rev-vdW-DF2 run on OH-terminated amorphous SiO2 (4.1 OH nm⁻²), band of the O-H stretch of hydrogen-bonded OH bonded to Ru and Si (one mode per cell) at the reacting site before the step O-H* + O-Ru(EtCp)* → (O)2Ru* + EtCpH (earlier: Ru(EtCp)(dmpd) binds at O-H and loses dmpd as Hdmpd; dmpd = 2,4-dimethylpentadienyl), slab model with a cell area of 1.5 nm² (remark: such values missed their lab check in r2SCAN+rVV10; one small patch, and a learned potential made the glass) finished: harmonic frequency = 3230 cm-1